DFT results

## amorphous Ga2O3, O vacancy holding one H (charge 0; as H on metal; the missing O was bonded to 3 Ga; nearest metals Ga at 1.5 Å, Ga at 1.7 Å, Ga at 2.7 Å, Ga at 2.8 Å and Ga at 3.4 Å)
HSE06 on r2SCAN geometries results
remark: not checked against measurements; a learned potential made the glass; this form is never the stable one in HSE06
standard deviation of the whole ESR pattern from In, Ga and H hyperfine splittings: 100.4 mT
standard deviation of the whole ESR pattern from In, Ga and H hyperfine splittings (without the nucleus that adds most): 9.1 mT
participation ratio of the spin (as a share of a cell of about 180 atoms): 0.030

## amorphous In-Ga-Zn oxide (In:Ga:Zn = 2:1:3), O vacancy with one H 3.0 Å away (charge 0; as H on metal; the missing O was bonded to 2 In and 2 Zn; the metals nearest to the vacant site are In at 1.8 Å, Zn at 2.1 Å, Zn at 2.1 Å, Zn at 2.5 Å and Zn at 3.4 Å)
LAK on r2SCAN geometries results
remark: not checked against measurements; a learned potential made the glass; the structure isn't a minimum in HSE06; this form is never the stable one in HSE06
standard deviation of the whole ESR pattern from In, Ga and H hyperfine splittings: 305.2 mT
standard deviation of the whole ESR pattern from In, Ga and H hyperfine splittings (without the nucleus that adds most): 9.7 mT
participation ratio of the spin (as a share of a cell of about 160 atoms): 0.054